Computed values

Crystal & Space group & Case & Functional & Remark & Result \\
\hline
AlVN₂ & P6₃/mmc, #194 & - & DFT-r2SCAN & - & ion-clamped dielectric constant (r²SCAN) 14.85 \\
(310)-oriented Mo₃As surface & Pm3̄n, #223 & - & DFT-r2SCAN & - & work function Φ 4.46 eV \\
Ca8Mn15SiBP15 & P1 & (22-1) surface & DFT-r2SCAN & - & surface formation energy 0.70 J/m^2 \\
Bi₃Ga₂RhO₉ & P3̄, #147 & - & HSE06+D3 & - & computed band gap 2.73 eV \\
NiPdTe & P2₁/m, #11 & - & r2SCAN+rVV10 & - & computed band gap 0.00 eV \\
In8Te12S3 & C2/c & - & HSE06 with spin-orbit coupling & - & minimum direct gap minus fundamental gap from HSE06 with spin-orbit coupling 0.02 eV; Eg(HSE06) − Eg(HSE06+SOC) 0.09 eV \\
CdBeTe₂ & Pna2₁, #33 & carriers: holes & HSE06 with spin-orbit coupling where it matters, averaged at 300 K, over all directions & - & avg. mh* at the HSE06 level 0.48 mₑ \\
SnClF₂ & Cm, #8 & - & DFT-HSE06 & - & computed band gap 4.22 eV \\
RaTe (radium telluride) & Pm3̄m, #221 & - & r2SCAN+rVV10 & - & incompressibility 34 GPa \\
CoAlO₃ & R3c, #161 & - & DD-r2SCANH & - & excess of the smallest direct bandgap over the fundamental bandgap at the DD-r2SCANH level 0.00 eV \\
Ta₃Ru₂P₂ & P4/mmm, #123 & He interstitial & DFT-r2SCAN & - & change in total magnetization of the cell upon insertion of one He atom -0.67 Bohr magnetons \\
Pb₄BiFeTi₄O₁₅ & Cmm2, #35 & - & r2SCAN+U & - & maximum local moment m_max 3.77 Bohr magnetons; magnetisation μ0M 0.00 T; energy of the lowest non-ferromagnetic order relative to the ferromagnetic state -19 meV per magnetic atom \\
(0001)-oriented Al₅Rh₃O₁₂ surface & R3, #146 & - & DFT-r2SCAN & may be polar & surface formation energy 1.65 J/m^2 \\
Te₇O₆F₃₀ & P1̄, #2 & - & r2SCAN+rVV10 & - & enthalpy of formation -2.00 eV per atom \\
Ba2Ge2BN & Imm2 & - & r2SCAN+rVV10 & - & computed band gap 0.00 eV \\
LiBa2ScSi2 & P-4m2 & - & DFT-r2SCAN & - & shear modulus 22 GPa; E 55 GPa \\